compound; space group; case; method; remark; result
LaLuAl2O6; I-42m; -; PBE+D3(BJ); -; mean electron effective mass 0.74 electron masses
Cl1 Li1 Ni1 O6; P312; -; PBE; -; "lattice constant a 4.683 Å; lattice constant c 4.724 Å; density 3.648 g/cm³; mean distance to the nearest neighbour 1.768 Å; shortest distance from Li to its first shell of neighbours 2.222 Å; longest distance from Li to its first shell of neighbours 2.222 Å"
Mg4 S1 Se1 Te2; Cm; -; PBEsol; -; formation energy -1.04 eV per atom
TiSiC2; P3m1; -0.75% biaxial strain in the (0001) plane; PBE+D2; -; "hole mass (harmonic mean over directions) 0.550 m_e; energy relative to the unstrained cell 1.559 meV/atom; mean in-plane stress, positive in tension -2.697 GPa"
Mn3Ge; Pm-3m; -; LDA (VWN); doubtful: it includes the strain energy of another functional's geometry; energy relative to the P63/mmc structure 35.54 meV/atom
GeS; -; sheet, +0.5% biaxial strain in its plane; PBEsol; -; "energy relative to the unstrained cell 0.393 meV/atom; mean in-plane stress, positive in tension 0.338 N/m"
Cu1 Pb2 S3; P-6; -; PET-OMat-S (machine-learned potential); without LO-TO splitting; highest zone-center phonon frequency 298 cm⁻¹
Ge3SiC2; P3m1; at 3 GPa; r²SCAN; -; density of states within about 0.2 eV of the Fermi level 0.261 states/eV per atom